Simulation summary

* NaGaAsH (space group P63mc, no. 186): DFT-PBEsol conduction-band effective mass 0.08 m_e
* Ga2STe2 (space group Imm2, no. 44): HSEsol (remark: doubtful) conduction-band effective mass 0.30 m_e